Simulation summary

* a-SiO₂ with 4.1 surface OH sites per nm², etch step (*O)2SiCl2 + HCl(g) + H2O(g) → (*O)SiCl3 + *OH + H2O(g) (HCl breaking the Si-O back bond, with H2O as the proton's relay; once the site has reacted with 1 HCl), at the Si that starts bonded to O at 1.60, O at 1.61, Cl at 2.02 and Cl at 2.04 Å, whose 1.61 Å bond breaks, 1.45 nm² cell: r2SCAN+rVV10 (remark: one patch of a glass that a learned potential made; one site of one small amorphous model; the surface is metastable, as it has a lower form) outward surface dipole change per cell from before to after the step, with any gas-phase product removed 0.02 e Å